DFT results

In2Ca [P63/mmc, #194] by HSE06 + SOC -> undoped Seebeck coefficient (300 K) -12 μV/K, undoped Seebeck coefficient (600 K) -24 μV/K, undoped Seebeck coefficient (900 K) -33 μV/K
GaZn2AgTe4 [I-42m, #121] by HSE06 + SOC -> undoped Seebeck coefficient (900 K) -463 μV/K
BaSb3 [C2/m, #12] by r²SCAN + SOC (remark: The undoped crystal's own electrons and holes change the coefficient by 10 μV/K or more up to 10²⁰ per cm³ at 300 K, up to 10²⁰ at 600 K and up to 10²¹ at 900 K, and the second set's often at heavier doping and lower temperature too. Those values, of which some even have their sign reversed, hang on the overlap, and on giving electrons and holes the same relaxation time. r2SCAN can close a real gap. HSE06 gives these bands no gap) -> undoped Seebeck coefficient (300 K) 2 μV/K, undoped Seebeck coefficient (600 K) -3 μV/K, undoped Seebeck coefficient (900 K) -12 μV/K
Bi2CdSr [I4/mmm, #139] by HSE06 + SOC -> undoped Seebeck coefficient (300 K) -107 μV/K, undoped Seebeck coefficient (600 K) -91 μV/K, undoped Seebeck coefficient (900 K) -80 μV/K